Crystal  Symmetry  Method  Result  experiment
tetragonal SrTiO  P4/nmm  r2SCAN  density 4.61 g/cm3; energy above the lowest-energy combination of other phases 191 meV atom⁻¹; cohesive energy Ec 4.92 eV atom⁻¹; D(EF) 0.35 per eV per atom  -
orthorhombic Zn3WO5  Cmc21  r2SCAN  density 7.15 g/cm3; energy above the lowest-energy combination of other phases 170 meV atom⁻¹; cohesive energy Ec 4.59 eV atom⁻¹  -
hexagonal Y9C  P63/mmc  r2SCAN  density 4.35 g/cm3; energy above the lowest-energy combination of other phases 51 meV atom⁻¹; cohesive energy Ec 4.54 eV atom⁻¹; D(EF) 0.72 per eV per atom  -
Ag2TaSbO6  Imma  r2SCAN  density 7.34 g/cm3; energy above the lowest-energy combination of other phases 25 meV atom⁻¹; cohesive energy Ec 4.99 eV atom⁻¹  -
monoclinic LuGaO  Pc  r2SCAN  density 9.06 g/cm3; energy above the lowest-energy combination of other phases 73 meV atom⁻¹; cohesive energy Ec 5.63 eV atom⁻¹; D(EF) 0.13 per eV per atom  -
CuCd2O3  C2/c  r2SCAN+U  density 7.66 g/cm3; energy above the lowest-energy combination of other phases 45 meV atom⁻¹  -
hexagonal Zn3MoO5  P63/mmc  r2SCAN  density 5.30 g/cm3; energy above the lowest-energy combination of other phases 274 meV atom⁻¹; cohesive energy Ec 4.23 eV atom⁻¹; D(EF) 0.06 per eV per atom  -
tetragonal Ba3SiSe5  I4/mcm  r2SCAN  density 5.05 g/cm3; cohesive energy Ec 4.43 eV atom⁻¹  Ba3SiSe5 (orthorhombic, Pnma): density 5.035 g/cm³ (calculated from X-ray cell)
trigonal Bi2Sn2Te5  P-3m1  r2SCAN+rVV10  density 7.00 g/cm3; energy above the lowest-energy combination of other phases 25 meV atom⁻¹; cohesive energy Ec 2.95 eV atom⁻¹; D(EF) 0.04 per eV per atom  -
rhombohedral Al2Hf3N5  R3m  r2SCAN  density 9.73 g/cm3; energy above the lowest-energy combination of other phases 65 meV atom⁻¹; cohesive energy Ec 6.76 eV atom⁻¹; D(EF) 0.07 per eV per atom  -
monoclinic Ir2SiO7  P21  r2SCAN+rVV10  density 7.25 g/cm3; energy above the lowest-energy combination of other phases 131 meV atom⁻¹; cohesive energy Ec 5.38 eV atom⁻¹; D(EF) 0.36 per eV per atom  -
Mn2Os2O7  I4122  r2SCAN+U  density 7.92 g/cm3; energy above the lowest-energy combination of other phases 59 meV atom⁻¹  -